{"compound": "BaBiF6", "space_group": "R-3m", "system": "at 8 GPa", "method": "DFT-LDA", "atomic volume [Å³/atom]": 14}
{"compound": "CdSc2CSn", "space_group": "P4/mmm", "method": "r²SCAN", "formation energy [eV per atom]": -0.4}
{"compound": "S4SeSr3TeZn3", "space_group": "C2, no. 5", "method": "HSE", "calculated E_gap [eV]": 2.1}
{"compound": "epsilon-dititanium nitride", "system": "(100) in-plane biaxial strain of -1.2%", "method": "PBEsol+DMFT", "largest long-lived d-shell local moment in the paramagnetic state [Bohr magnetons]": 0.075, "largest unscreened (instantaneous) d-shell local moment [Bohr magnetons]": 1.561, "quasiparticle mass enhancement": 1.179}